When LiGdCu₄ (F4̄3m) is calculated with r2SCAN, the maximum magnetic moment on an individual atom is 7.14 Bohr magnetons, the magnetisation μ0M is 0.00 T, the absolute DOS spin polarization at EF is 0.00 % and the energy gain of the FM state over the most stable alternative spin configuration is -22 meV per magnetic atom.
We ran the study of doping limits (r2SCAN, against HSE06's band edges) on ZnAs (Pbca) and found that its n-type doping limit below the CBM is 0.22 eV and its p-type doping limit relative to the valence band maximum is -0.69 eV.
When Zr₃GeO₈(001) (I4̄2m) is calculated with r2SCAN, the electron affinity at the semilocal level is 3.30 eV and the ionization potential (semilocal DFT) is 7.94 eV.
We ran r2SCAN+rVV10 on Mg₃CdS₄ (P4̄m2) and found that its magnetic moment per atom is 0.0 μB/atom.
We ran the study of adsorption in HSE06+D4 (starting from r2SCAN+rVV10's structures) on the (0001) surface of Sb2Se2S (R-3m) and found that its E_ads of CO (HSE06+D4) is -0.11 eV.
When Hg₂CdO₂(SeO₄) (P1̄) is calculated with derived from HSE06, and from the study of doping limits (r2SCAN+rVV10, against HSE06's band edges), the width of the Fermi-level window between the doping limits is 1.97 eV.
When Ta₃W₂Os(100) (Cmmm) is calculated with r2SCAN, the surface formation energy is 3.2 J/m2.
When ZrSnF₆ (P2/c) is calculated with r2SCAN+rVV10, the magnetic moment per atom is 0.0 μB/atom.
We ran r2SCAN on the (0001) surface of Hf9W4Co (P63/mmc) (no spin) and found that its surface formation energy is 2.4 J/m2.
We ran r2SCAN+rVV10 on Cu₉Se₈ (R3m) and found that its modulus of rigidity is 12 GPa and its E is 35 GPa.
We ran r2SCAN+U, at the ground state's structure on Y₃Si₆N₁₁ (P4bm) and found that its Ce(III) 5d level depth below EC (est.) is 0.72 eV.
We ran r2SCAN on the (112) surface of Pd5AuTe (P4/mmm) and found that its surface formation energy is 1.1 J/m2.
We ran r2SCAN+U on a neutral missing oxygen atom (v_O) in FeTiO₃ (Cc) (O-rich chemical potentials) and found that its formation energy E_f is 5.7 eV.
We ran r2SCAN on Ni₂CrS₄(110) (Imma) and found that its surface formation energy is 0.7 J/m2.
When CaLa2WO7 (P21/c) is calculated with r2SCAN+rVV10, the density ρ is 6.75 g/cc, the energy relative to competing phases is 4 meV atom⁻¹ and the cohesive energy is 6.86 eV per atom.
We ran the study of adsorption in BEEF-vdW (on RPBE's structures) on the (0001) surface of Pd2Te3 (R-3m) and found that its BEEF-vdW ensemble spread of the H* binding energy is 0.24 eV, its BEEF-vdW ensemble spread of the S* binding energy is 0.15 eV and its BEEF-vdW ensemble uncertainty in the adsorption energy difference between H and S is 0.19 eV.
We ran r2SCAN on ThSe (Fm3̄m) and found that its modulus of rigidity is 30 GPa and its E is 82 GPa.
We ran r2SCAN+U on ZnMnTi₂O₆ (R3) and found that its formation energy is -2.7 eV per atom.
We ran r2SCAN on Ta₇Nb₅ (Cmmm) and found that its volume is 18 Å3/atom.
When the (310) surface of A15 Mo3Si (Pm-3n) is calculated with PBEsol, the electron work function is 4.4 eV.
We ran r2SCAN on GdMg₂Ru(010) (Cmcm) and found that its electron work function is 2.8 eV.
We ran r2SCAN on the (010) surface of AlIrO4 (Cmmm) and found that its surface formation energy is 0.9 J/m2.
We ran r2SCAN+rVV10 on MgCd3Te4 (P-43m) and found that its density ρ is 5.27 g/cc, its energy relative to competing phases is 2 meV atom⁻¹ and its cohesive energy is 2.61 eV per atom.
When BaAl4 (I4/mmm) is calculated with PBEsol, the average energy of a set of vacancies is 1.39 eV.
We ran r2SCAN on LaMgNi2Ge2 (P-3m1) and found that its magnetic moment per atom is 0.0 μB/atom.
We ran r2SCANh on SrEuMnO4 (I4mm) and found that its calculated bandgap is 0.0 eV.
We ran r2SCAN+rVV10 on Cu₂GaS₃ (Cc) and found that its density ρ is 4.51 g/cc, its energy relative to competing phases is -4 meV atom⁻¹, its cohesive energy is 4.00 eV per atom and its N(EF) is 0.48 per eV per atom.
When ZrSnTe₄ (Cmc2₁) (anion: Te) is calculated with HSE06+D3, the reaction energy for hydrolysis to H₂Te is 0.02 eV per H₂O.
When Tl₃VSe₄ (I4̄3m) is calculated with r2SCAN+rVV10, the magnetic moment per atom is 0.0 μB/atom.
When Rb₂SrV₄O₁₂ (P4/nbm) is calculated with r2SCAN+U, the magnetic moment per atom is 0.0 μB/atom.
We ran r2SCAN on LaAuBi₂ (P4/nmm) and found that its volume is 28 Å3/atom.
We ran r2SCAN, against HSE06's band edges on iron replacing silicon (Fe_Si) in monoclinic Cu₂SiS₃ and found that its defect acceptor level above the valence band edge is 0.21 eV and its trap depth of the deepest defect level, relative to the nearest band edge is 0.60 eV.